First-principles data

With rev-vdW-DF2 on r2SCAN+rVV10 geometries, we obtain for the reaction B-N + HF → B-F + H-N of one molecule with one B-N bond in trigonally bonded (sp²) a-BN (mean over 3 typical bonds) (remark: the same calculation in r2SCAN+rVV10 missed its lab check on reaction energies; the glass is a bond-switching model; many such bonds gave no path; at some sites the attacked bond doesn't fully break) a Δ_rE relative to the infinitely separated molecule and glass, negative if exoergic of -0.59 eV.

With r2SCAN+rVV10, we obtain for Al at an interstitial site (Al(i)) in romarchite (SnO) a Bader charge of the Al atom in charge state +1 of 2.49 e.

With r2SCAN, we obtain for an O atom (bonded to 2 In and 1 Ga; 2.81 Å from the defect) at an O vacancy holding two H (charge 0; as two H on metals; the missing O was bonded to 1 In and 2 Ga; nearest metals Ga at 1.8 Å, In at 2.1 Å, Ga at 2.9 Å, Ga at 3.0 Å and Ga at 3.3 Å) in amorphous indium gallium oxide with an atomic In:Ga ratio of 1:1 (remark: such values missed their lab check; a learned potential made the glass; includes a lasting rearrangement of the glass) a ¹⁷O QCC (C_Q) of 5.60 MHz and an asymmetry parameter η of the electric field gradient tensor of 0.44.

Calculations on the reaction Si2* → 2 Si* on Al/Ni-terminated NiAl(110) with rev-vdW-DF2 (remark: this method missed its lab check; the saddle has no imaginary mode on a rigid slab) yield a forward barrier E_a,fwd, referenced to the adsorbed reactant of 0.28 eV.